r2SCAN run on MnO [R-3m] finished: electron band mass = 0.34 m_e
LDA run on Al1 O3 Sc1 [Cm] finished: electron band mass = 0.78 m_e
PBE run on Pb2OF5 [C2/m] finished: electron band mass = 0.49 m_e
LDA run on Al1 O6 Sr2 Ta1 [P4/mmm], (001) biaxial strain, ε = +2% finished: electron band mass = 0.42 m_e
PBE run on ordered Sn₀.₅Si₀.₂₅Ge₀.₂₅Se₂, 2D sheet, in-plane strain: +4.8%, biaxial (remark: doubtful: the gap is so narrow that the bands may be inverted) finished: electron band mass = 0.43 m_e
PBEsol run on Ba3 O9 Ti2 Zr1 [Pmm2], pressure: 6 GPa finished: electron band mass = 0.71 m_e
PBEsol run on ordered Mg₀.₂Zn₀.₈O [I-4m2], (110) biaxial strain, ε = +2% finished: electron band mass = 0.18 m_e
PBE run on Mg2TiSiO6 [R3] finished: electron band mass = 2.13 m_e
PBEsol run on Ca1 Cd2 O4 Zn1 [P3m1] finished: electron band mass = 0.13 m_e
PBEsol run on ordered Ba₀.₅Sr₀.₅TiO₃ [Fm-3m], (111) biaxial strain, ε = -3% finished: electron band mass = 0.51 m_e
PBE run on Al1 As3 Ga2 [I-4m2] finished: electron band mass = 0.04 m_e
r2SCAN run on ordered In₀.₅Al₀.₅P [R3m], (0001) biaxial strain, ε = -1% finished: electron band mass = 0.37 m_e
r2SCAN+rVV10 run on Al2NP [P-6m2] finished: electron band mass = 0.18 m_e
rSCAN run on tetragonal K₂SnCl₆ [P4/mnc], under uniaxial strain of -3% in the [001] direction finished: electron band mass = 0.58 m_e
PBE run on Bi1 Li3 [P6₃/mmc], uniaxial strain ∥ [0001]: -2.4%, transverse dimensions constant finished: electron band mass = 0.27 m_e
PBEsol run on O6 Pt1 S1 Sr2 [I4/m] finished: electron band mass = 1.27 m_e